Computed values

gaseous Ga(hfac)(Me)2, from the crystal with space group I41/a, 8 formula units per primitive cell, hypothetical packing copied from the In analogue, an ordered model of a disordered crystal by rev-vdW-DF2 -> total dipole moment μ_tot 1.24 D, d_avg(Ga–O) 2.024 Å, d_avg(Ga–C) 1.950 Å
gaseous Ga3(NMe2)3H6, from the crystal with space group P21/c, 4 formula units per primitive cell by rev-vdW-DF2 -> total dipole moment μ_tot 2.81 D, lowest vibrational frequency in the harmonic approximation 58 cm⁻¹, d_avg(Ga–N) 2.028 Å